gas-phase dissociative ionization e⁻ + ZrF4(SMe2) → ZrF3(SMe2)⁺ + F + 2 e⁻
functional: PBE0-D3(BJ)//ωB97X-D3(BJ)
remark: not checked against measurements
thermochemical threshold energy at 0 K: 12.37 eV

gas-phase dissociative electron attachment e⁻ + SnMe3F → SnMe3⁻ + F
functional: CCSD(T)//ωB97X-D3(BJ)
remark: not checked against measurements
thermochemical threshold energy at 0 K: 3.76 eV

gas-phase dissociative electron attachment e⁻ + Y(tBu)Cl2 → YCl2 + tBu⁻
functional: r²SCAN-D4//ωB97X-D3(BJ)
remark: not checked against measurements
thermochemical threshold energy at 0 K: 2.55 eV

gas-phase dissociative electron attachment e⁻ + SiH3(NMe2) → SiH2(NMe2) + H⁻
functional: CCSD(T)//ωB97X-D3(BJ)
remark: not checked against measurements
thermochemical threshold energy at 0 K: 3.06 eV

dissociative attachment process e + Si(O)H2 → H + Si(O)H⁻ in the gas phase
functional: ωB97M-V//ωB97X-D3(BJ)
remark: not checked against measurements
thermochemical threshold energy at 0 K: 1.47 eV

the gas-phase dissociative ionization e⁻ + Fe(C2H4)(CO)4 → Fe(C2H4)(CO)3 + CO⁺ + 2 e⁻
functional: ωB97M-V//ωB97X-D3(BJ)
remark: not checked against measurements; the double hybrid and the other functionals disagree; a ground state's spin is unsure
thermochemical threshold energy at 0 K: 15.47 eV

electron-impact cracking of CHFCl2 gas to CHFCl⁺ + Cl + 2e⁻
functional: CCSD(T)//ωB97X-D3(BJ)
thermochemical threshold energy at 0 K: 11.82 eV

the gas-phase ion-pair formation e⁻ + NiCl2(NCMe) → NiCl2⁻ + MeCN⁺ + e⁻, NCMe: acetonitrile
functional: B2GP-PLYP-D3(BJ)//ωB97X-D3(BJ)
remark: not checked against measurements
thermochemical threshold energy at 0 K: 9.63 eV

electron-impact cracking of XeF3 gas to XeF2⁺ + F + 2e⁻
functional: B2GP-PLYP-D3(BJ)//ωB97X-D3(BJ)
remark: not checked against measurements
thermochemical threshold energy at 0 K: 12.46 eV

gas-phase dissociative ionization e⁻ + InCl3(OMe2) → InCl2(OMe2)⁺ + Cl + 2 e⁻
functional: r²SCAN-D4//ωB97X-D3(BJ)
remark: not checked against measurements
thermochemical threshold energy at 0 K: 10.94 eV

electron-induced heterolytic cleavage of gas-phase CdCl into the Cd cation and the Cl anion
functional: CCSD(T)//ωB97X-D3(BJ)
remark: not checked against measurements
thermochemical threshold energy at 0 K: 7.24 eV

dissociative attachment process e + VOF → O + VF⁻ in the gas phase
functional: ωB97M-V//ωB97X-D3(BJ)
remark: not checked against measurements
thermochemical threshold energy at 0 K: 5.34 eV